Simulation summary

We ran DFT-HSE06 on MgZnSi2As4 (I-4) and found that its net magnetic moment is 0.00 μB/atom. When Ca2MgO3 (Pmn2_1) is calculated with DFT-r2SCAN, the density is 3.23 g/cm³, the energy above competing phases is 52 meV/atom and the cohesive energy is 5.48 eV/atom. We ran r2SCAN+rVV10 on Hf4MnCo3 (Im-3m) and found that its shear modulus is 88 GPa and its Young's modulus is 223 GPa. When the (001) surface of Sr2Al2TiO7 (P-421m) is calculated with DFT-r2SCAN, the surface energy is 1.18 J/m2.